GGA-PBEsol gives cubic Fe (Fm3̄m, cubic) (remark: doubtful) an electronic DOS in a window of about ±0.4 eV centered on the Fermi energy of 1.647 states/eV per atom.